DFT results

| compound | case | method | remark | adsorption energy for molecular (undissociated) adsorption, negative if favourable [eV] |
|---|---|---|---|---|
| amorphous SiO₂ film surface with an areal OH density of 4.1/nm² | HfCl4 adsorbed on a full inhibitor layer of CF3COOH (bound by CF3COOH + OH* → C2O2F3* + H2O; 3.4 per nm²), 1.45 nm² periodic slab model | ωB97M-V//r2SCAN+rVV10 | not checked against measurements; one patch of a glass that a learned potential made; the slab has a lower form | -0.79 |
| amorphous Al₂O₃ film surface with an areal OH density of 7.2/nm² | MoO2Cl2 adsorbed on a full inhibitor layer of trichloro(propyl)silane (bound by Si(nPr)Cl3 + H* → SiC3H7Cl2* + HCl; 2.7 per nm²), less one molecule per cell,, 1.11 nm² periodic slab model | r2SCAN+rVV10 | not checked against measurements; one patch of a glass that a learned potential made; the slab has a lower form | -1.13 |
| bare tungsten(110) | (cyclopentadienyl)tris(dimethylamido)hafnium adsorbed on a full inhibitor layer of methanethiol (bound by MeSH → CH3S* + ½ H2; 8.1 per nm²), 1.48 nm² periodic slab model | optB88-vdW//r2SCAN+rVV10 | not checked against measurements | -0.90 |
| amorphous Si₃N₄ with 4.3 NH₂ and 4.3 NH per 100 Å² of surface | (cyclopentadienyl)trimethoxohafnium adsorbed on a full inhibitor layer of acetic acid (bound by AcOH + NH2* → C2H3O2* + NH3; 4.3 per nm²), less one molecule per cell,, 1.16 nm² periodic slab model | ωB97M-V//r2SCAN+rVV10 | not checked against measurements; one patch of a glass that a learned potential made; the slab has a lower form | -1.14 |
| amorphous HfO₂ film surface with an areal OH density of 6.7/nm² | butylamine adsorbed, 1.19 nm² periodic slab model | rev-vdW-DF2//r2SCAN+rVV10 | not checked against measurements; one patch of a glass that a learned potential made | -1.30 |
| bare TiN(100) | 1,2-ethanedithiol adsorbed, 1.16 nm² cell | RPBE//r2SCAN+rVV10 | not checked against measurements; its electronic state is in doubt | 0.04 |
| bare Cu(111) | 1,2,4-triazole adsorbed, 0.88 nm² cell | RPBE//r2SCAN+rVV10 | not checked against measurements | -0.05 |
| bare ruthenium(0001) | bis(ethylcyclopentadienyl)ruthenium adsorbed on a full inhibitor layer of acetylacetone (enol) (bound by Hacac → C5H7O2* + ½ H2; 2.5 per nm²), 1.57 nm² periodic slab model | r2SCAN+rVV10 | not checked against measurements | -0.95 |